First-principles data

At the r2SCAN level, WRbCs2Cl6 [Fm-3m] shows a ρ of 3.781 g/cm³, a nearest-neighbor distance averaged over all atoms of 2.772 Å, an a-axis lattice constant of 10.95 Å and an average distance from the Cl site to its first coordination shell of 2.412 Å.
At the BEEF-vdW level, Ag4Al [Immm] shows an atomic volume of 17.9 Å3/atom.
At the r2SCAN level, Ti3ZrHf2N6 [C2/m] (remark: without LO-TO splitting) shows a highest optical phonon frequency at Γ of 551 1/cm.
According to SOGGA, Ba2Zn4Bi3P [C222] has an atomic volume of 24.9 Å3/atom.
According to PBEsol, LaAgAlSi2 [I4mm] (remark: without LO-TO splitting) has a highest optical phonon frequency at Γ of 341 1/cm.
According to LDA, WHfS2Te2 [P-6m2] has a formation enthalpy of -0.81 eV atom⁻¹.
According to BLYP, Rb2LaBiTe2S2 [P2/m] has an atomic volume of 38.4 Å3/atom.
According to LDA, CuAuScMg [F-43m] has an atomic volume of 16.2 Å3/atom.